DFT results

- orthorhombic Ca2YTaF12 [C222, no. 21], using the Sr2YTaF12 cell parameters: BLYP calculated smallest direct gap 4.665 eV
- Li2Si2O5 [Ccc2]: r2SCAN electron effective mass 0.55 electron masses
- monoclinic Hg4TeSSe2 [Pm, no. 6]: AM05 volume 30 Å³ per atom
- orthorhombic Pt3Pd5 [Cmm2, no. 35]: EAM (force field) shear modulus (Hill average) 63.12 GPa, Young's modulus (Hill average) 175.0 GPa
- tetragonal CeRu2Si2 [I4/mmm, no. 139], uniaxial [100] strain of -1%: PET-OMat-S (machine-learned potential) energy relative to the unstrained cell 0.814 meV/atom, uniaxial stress, positive in tension -1.571 GPa
- orthorhombic InGaPAs [Pmn2_1, no. 31], biaxial ε∥ = -1%, (001) plane: PBE lattice constant a 4.098 Å, lattice constant b 8.186 Å, lattice constant c 5.902 Å, density 4.871 g/cm³, mean distance to the nearest neighbour 2.448 Å, shortest distance from As to its first shell of neighbours 2.486 Å
- rhombohedral Cr2PCl [R3m, no. 160]: SCAN largest spin moment on one atom 4.190 μB
- cubic Mg3ZnO4 [Pm-3m, no. 221]: PBEsol density 4.444 g/cm³, mean distance to the nearest neighbour 2.114 Å, lattice constant a 4.228 Å, shortest distance from Zn to another atom 2.114 Å
- tetragonal SnBi2S2Te2 [I-4m2, no. 119]: PBE volume 30 Å³ per atom
- trigonal RuCo [P3m1, no. 156], biaxial ε∥ = +1%, (0001) plane: PBEsol volume 12 Å³ per atom
- rhombohedral Si7C4Ge3 [R3m, no. 160], under 1 GPa pressure: LDA volume 13 Å³ per atom
- trigonal SnWSeTe3 [P3m1, no. 156]: PBEsol density of states within about 0.2 eV of the Fermi level 0.380 states/eV per atom